compound & symmetry & system & method & result \\
\hline
CuHf$_5$Sb$_3$ & P6$_3$/mcm & - & HSE06 & density of states within about 0.4 eV of the Fermi level 0.428 states/eV per atom \\
RhCaN & P4$_2$/mmc & iridium-on-rhodium substitution (Ir$_\text{Rh}$), 1 in 8 & HSE06 & density of states within about 0.4 eV of the Fermi level 0.232 states/eV per atom \\
CuCo$_2$Nb & Fm$\bar{3}$m & neutral cobalt-on-niobium antisite defect (Co$_\text{Nb}$), 32-atom cell & OFR2 & density of states within about 0.4 eV of the Fermi level 0.733 states/eV per atom; spin polarisation near the Fermi level -10.51 %; net spin moment of the cell 6.045 μB; largest spin moment on one atom 1.979 μB \\
MoB & Pnma & - & optB88-vdW & density of states within about 0.4 eV of the Fermi level 0.548 states/eV per atom \\